MACE-MPA-0 (machine-learned potential) gives Si substituting for Ga in Mg8Ga [I4/mmm] (1 in 8) a ΔE_sub of 0.6 eV. PBEsol+DMFT gives copper-site platinum in La2CoCuC [P4/mmm] (1 in 6) a largest long-lived d-shell local moment in the paramagnetic state of 0.236 μ_B and a maximum instantaneous local moment of a d shell of 1.501 μ_B. HSE gives AuAg6Zn2 [C2/m] a computed energy gap of 0.0 eV. EAM (force field) gives Pd5Au3 [Cmmm] a Debye temperature (elastic) of 217.3 K. DFT-LDA predicts that K substituting for Sr in SrRh2B2N [I4/mmm] (1 in 5) (remark: doubtful: it includes the strain energy of another functional's geometry) has a ΔE_sub of 2.5 eV. r2SCAN+D3(BJ)-ATM+SOC predicts that a neutral native barium interstitial in BaSr15 [P4/mmm] (32-atom cell) has a density of states N(E) averaged over approximately EF ± 0.4 eV of 1.229 states/eV per atom. MS-PBEl gives Zr2CoAl8 [P4/mmm] a density of states N(E) averaged over approximately EF ± 0.4 eV of 0.356 states/eV per atom. optB88-vdW gives Mg2Au3Bi [P4/mmm] (remark: doubtful: it includes the strain energy of another functional's geometry) a formation energy of -0.4 eV/atom. r²SCAN predicts that MnNb5Ge2 [P-4m2] has a polycrystalline Poisson's ratio ν (Hill average) of 0.291, an aggregate compressional wave velocity VP of 6.056 km s⁻¹, a polycrystalline transverse sound velocity of 3.288 km s⁻¹ and a Debye temperature (elastic) of 432.8 K. SevenNet-l3i5 (machine-learned potential) predicts that a neutral silver vacancy (site 5 of 7) in PtPdAg14 [Amm2] (32-atom cell, from the pure elements) has an E_form of 1.1 eV. r²SCAN predicts that Ga substituting for Cd in MgCdZn2O4 [I-4m2] (1 in 5) has an a of 4.386 Å, a c lattice constant of 8.706 Å, a doped-site bond distance d_avg, averaged over the 6 nearest neighbours of 2.023 Å and a volume change per atom of -1.282 %. DFT-LDA gives AgInSeTe [R3m] (remark: doubtful: it includes the strain energy of another functional's geometry) a formation energy of -0.2 eV/atom. GGA-PBEsol gives Y2C3N6 [C2/m] a polycrystalline shear modulus in the Voigt-Reuss-Hill approximation of 45.36 GPa, a Hill-averaged Young's modulus of 119.5 GPa and a polycrystalline Poisson's ratio ν (Hill average) of 0.317. HSE gives phosphorus-site antimony (site 3 of 4) in In4Al3P4As3 [Cm] (1 in 12) a computed max. energy gap near EF of 1.535 eV and a computed HOMO-LUMO gap of 1.535 eV. HSE gives ScAlGeSe [I-4m2] a computed energy gap of 0.0 eV. r²SCAN predicts that Ti3Mn5 [Im-3m] has a mean atomic volume of 12 Å³/atom. HISS predicts that a two-dimensional (2D) nanosheet of Sn3GeSSe7 [Cm] (1 layer) has a computed energy gap of 1.4 eV. r²SCAN gives a (010) slab of silver(I) permanganate [P21/c] (4.2 Å film) an ionisation energy of 6.9 eV. PBEsol+D3(BJ) gives copper-site tin in chalcopyrite copper aluminium ditelluride (1 in 10) (remark: doubtful: it includes the strain energy of another functional's geometry) a ΔE_sub of 2.2 eV. r2SCAN+D3(BJ)-ATM gives neutral copper in an interstitial position in KAs4O6Br [P6/mmm] (36-atom cell, from the pure elements) (remark: doubtful: it includes the strain energy of another functional's geometry) an E_form of 2.6 eV. As measured, Cu2HgSnTe4 (tetragonal, I-42m) has a density of 6.7539 g/cm³ (calculated from lattice parameters, X-ray diffraction). GGA-PBEsol predicts that Cu2HgSnTe4 [Fmm2] has an a of 8.764 Å, a length of lattice vector b of 8.779 Å, a c lattice constant of 12.25 Å, a D_calc of 6.741 g cm⁻³, a ⟨dNN⟩ of 2.616 Å and an average distance d_avg from Hg to the 4 nearest atoms of 2.821 Å. HSE predicts that a (010) slab of Ba2ZnSn [P21/m] (12.0 Å film) has an ionisation energy of 2.7 eV. HSE gives Hf3Ru2Ir [P4/mmm] (remark: doubtful: it includes the strain energy of another functional's geometry) a formation energy of -1.0 eV/atom. vdW-DF-cx gives a (110) slab of Ga2GeSe [I-42d] (8.1 Å film) (remark: doubtful: it includes the strain energy of another functional's geometry) a surface energy σ of 0.7 J m⁻².